Calculations on a Ga atom (bonded to 5 O; to 4 O without the defect; 2.87 Å from the defect) at interstitial H (charge -1; as a hydroxyl; nearest metals Zn at 2.3 Å, In at 2.6 Å, In at 2.7 Å, In at 2.8 Å and Ga at 2.9 Å) in amorphous InGaZnO4 of low density (4.75 g/cm³) with r2SCAN meta-GGA (remark: not checked against measurements; a learned potential made the glass; metals trap two of the electrons, and in HSE06 such forms are almost never as stable as charge +1; includes a lasting rearrangement of the glass; without the cell's charged background, about 0.2 eV higher per unit of positive charge; with the core hole its sign may differ) yield an initial-state Ga 1s binding-energy shift (relative to its element's mean in the defect-free film) of 0.47 eV and an initial-state Ga 1s binding-energy shift (relative to the same atom without the defect) of -0.14 eV.